Al5As3Sb2 (Cm), (010)-oriented surface, 6.2 Å film
functional: HSE
computed lowest direct band-gap energy E_dir: 0.947 eV

AuGaSe2 (P42/m), V_{Se}^{0} center, 32-atom cell
functional: HSE
computed max. energy gap near E_F: 2.642 eV
computed HOMO-LUMO gap: 2.642 eV

Cu2SbTe3 (Cc), (010)-oriented surface, 14.7 Å film
functional: r²SCAN
mean nearest-neighbour distance: 2.576 Å
film thickness measured between the outermost atomic centers: 12.26 Å
shortest interatomic distance: 2.474 Å

ferroelectric LiNbO3 (R3c), Ca substituting for Nb, 1 in 8
functional: GAM
substitution energy E_sub: 6.43 eV

La2Rh2Pd (P4/mbm), (100)-oriented surface, 11.0 Å film
functional: r²SCAN
work function: 3.05 eV

hexagonal Na3P (P63/mmc)
functional: GGA-PBEsol
formation energy: -0.33 eV/atom
measured: formation enthalpy = -32 kcal/mol (Na3As type)

Hf2FePtSb2 (I-42d), (110)-oriented surface, 6.6 Å film
functional: r²SCAN
remark: doubtful
magnetic moment per atom: 0.22 μB/atom

Ta2Mo3CrC6 (P3m1), V_{Mo}^{0} center (site 2 of 3), 48-atom cell
functional: HSE
DOS within ~0.4 eV of E_F: 0.340 states/eV per atom

BaMgS2O8 (R-3), Se_{S} center, 1 in 8
functional: HSE
computed max. energy gap near E_F: 7.048 eV
computed HOMO-LUMO gap: 7.048 eV

TaW2Mo (Imm2)
functional: GGA-PBEsol
formation energy: -0.10 eV/atom

IrPtSi (F-43m), Bi_{Si} center, 1 in 8
functional: vdW-DF3-opt1
DOS within ~0.4 eV of E_F: 0.317 states/eV per atom

Nb3S4 (P63/m), N_{S} center (6-fold site), 1 in 16
functional: r2SCAN+D3(BJ)-ATM
DOS within ~0.4 eV of E_F: 0.398 states/eV per atom

Mg2HgZnSe2S2 (C2)
functional: GGA-PBEsol
K_0: 57 GPa

Ca4MgGa3 (P4/mmm), Ge_{Ga} center (site 1 of 3), 1 in 12
functional: HSE
DOS within ~0.4 eV of E_F: 0.373 states/eV per atom

RuIr2Co (I4/mmm), (100)-oriented surface, 7.5 Å film
functional: GGA-PBEsol
remark: doubtful
E_surf: 3.36 J m-2

Ba2CaTaO6 (C2/m)
functional: SevenNet-l3i5 (machine-learned potential)
remark: without LO-TO splitting
top zone-centre optical mode: 726 1/cm

Cs2PbF6 (P-3m1), (11-20) surface, 12.8 Å film
functional: r²SCAN
E_surf: 0.29 J m-2

Co2PtPd (P4/mmm), Li_{Pd} center, 25% Li
functional: GGA-PBEsol
DOS within ~0.4 eV of E_F: 1.187 states/eV per atom
spin polarization near the Fermi level: -64.71 %
net spin magnetisation per cell: 16.65 Bohr magnetons
maximum site-projected spin moment: 1.871 Bohr magnetons

V8Mo3 (C2/m), (001)-oriented surface, 11.3 Å film
functional: HSE
work function: 4.01 eV

Hf2TiNbSi8 (C222), Hf_{Si}^{0} center (next to 3 Hf, 1 Nb, 9 Si and 1 Ti), 36-atom cell
functional: rev-vdW-DF2
DOS within ~0.4 eV of E_F: 0.343 states/eV per atom

Ag5SnSe6 (C2/m), (010) surface, 5.8 Å film
functional: HSE
computed VBM–CBM gap: 0.00 eV

WMo3ReS10 (Cm)
functional: rVV10
DOS within ~0.4 eV of E_F: 0.460 states/eV per atom

HfRhCuZn (F-43m), Ti substituting for Hf, 1 in 8
functional: HSE
DOS within ~0.4 eV of E_F: 0.524 states/eV per atom

B2 CoGa, Ca_{Ga} center, 6.25% Ca
functional: r²SCAN
DOS within ~0.4 eV of E_F: 0.507 states/eV per atom